Computed values

Calculations on Ti2MnSe4S2 (C2/m, No. 12) with HSE06 yield a net magnetization of 0.33 μB/atom.

With GAM, we obtain for a (001)-oriented Y6CoBr10 surface (P-1, No. 2) (t_film = 8.4 Å) a net magnetization of 0.06 μB/atom.

Calculations on a (110)-oriented CrMn2Al surface (P4/mmm, No. 123) (t_film = 6.0 Å) with PBEsol (remark: doubtful) yield a net magnetization of 0.61 μB/atom.

Calculations on ZrHf2Ta2Co (I-4m2) with HSE06 yield a net magnetization of 0.17 μB/atom.